First-principles data

According to DFT-r2SCAN, CrZr2Se4 in C2/m, #12 has a largest local spin moment inside an integration sphere of 3.57 μ_B.
At the DFT-r2SCAN level, BaIr4Sn6 in I-42m, #121 shows an incompressibility of 123 GPa.
At the r2SCAN+U level, CaFe2AmO6 in P2_1, #4 shows a distance to the convex hull of 55 meV atom⁻¹, a density of 7.06 g cm⁻³ and a formation energy with SOC of -2.473 eV/atom.
At the DFT-r2SCAN level, Sr2Ir3PtSi4 in P-4m2, #115 shows a width of the energy range where the principal components of Re ε differ in sign of 0.00 eV and an average interband contribution to Im(ε) in the 800–2500 nm range of 43.
According to DFT-r2SCAN, La2RhPt3Ge4 in P-4m2 has an ω_p of 3.97 eV, a Fermi velocity v_F (rms) of 4.79 ×10⁵ m/s, a bulk resistivity × electron mean free path of 15.6 ×10⁻¹⁶ Ω m², a minimum plasma frequency of 1.77 eV, a largest principal plasma frequency of 4.70 eV and a best-axis ρλ of 11.2 ×10⁻¹⁶ Ω m².
According to r2SCAN+rVV10, C4H10Cl2NOP in P2_1/c, #14 has an electric field gradient V_zz at P of -7.18 ×10²¹ V/m², a quadrupole asymmetry parameter for phosphorus of 0.49, an electric field gradient V_zz at O of 8.12 ×10²¹ V/m², a quadrupole asymmetry parameter for oxygen of 0.09, an absolute value of eQV_zz/h at the oxygen nucleus of 5.03 MHz and a highest NQR transition frequency for O of 1.51 MHz.
At the DFT-r2SCAN level, LaZr2Co2 in I4/mmm shows an enthalpy of formation of -0.05 eV/atom.
At the DFT-r2SCAN level, CrIr5P in P4/mmm, #123 shows a calculated band gap of 0.00 eV.